We ran HSE06 (relaxed in HSE06) on H_i in a-InGaZnO$_4$ (quench rate 270 K/ps) (168-atom model no. 8, E$_F$ = E$_{CBM}$, chemical potential from ½H$_2$) (remark: a learned potential made the glass; not checked against measurements; includes a lasting rearrangement of the glass) and found that its formation energy of a hydroxyl with two nearby trapped electrons at the most stable site in charge state -1 is -0.42 eV.

When an S atom (in F3S; bonded to 3 F, and to Ru of the surface) of reacted SF6 (split into F3S (on Ru) and 3 × F (on Ru)) on clean Ru(0001) (θ = 0.99 nm⁻²) is calculated with r2SCAN ΔSCF on r2SCAN+rVV10 geometries (remark: its lab check passed, but had no case like this; other products may be lower), the S 2p3/2 BE (vs. E$_F$, one-point calibration to experiment) is 167.18 eV.